Formula & Symmetry & Case & Method & Remark & ²⁷Al Fermi contact coupling A$_{iso}$ [MHz] & b(²⁷Al) = (A$_∥$ − A$_{iso}$)/2 [MHz] \\
\hline
theta-Al$_2$O$_3$ & C2/m & Al monovacancy complexed with Hf incorporated on the Al sublattice, charge -1, spin 1/2, on the Al site with 4 O at a mean 1.77 Å and the Al site with 6 O at a mean 1.93 Å, about Cs symmetry, nucleus: Al with 4 O at 1.75 to 1.79 Å, 4.33 Å from the atom with the most spin, mean of 2 alike & PBEsol on HSE06 geometries & the isotropic part lacks core polarization & 1.21 & 0.35 \\
Si2N2O & Cmc21 & Al on Si's site next to O on N's site, charge +1, spin 1/2, about C1 symmetry, nucleus: Al with 2 O at 1.67 to 1.85 Å and 2 N at 1.78 to 1.90 Å, part of the defect, 1.9 Å from the atom with the most spin & r2SCAN on HSE06 geometries & the isotropic part lacks core polarization & -23.7 & 0.50 \\
2H-AlN & - & Hg incorporated on the Al sublattice, charge 0, spin 1/2, about C3v symmetry, nucleus: Al with 4 N at 1.87 to 1.89 Å, 1.89 Å from the atom with the most spin, mean of 3 alike & r2SCAN on HSE06 geometries & the isotropic part lacks core polarization & -18.9 & 0.43 \\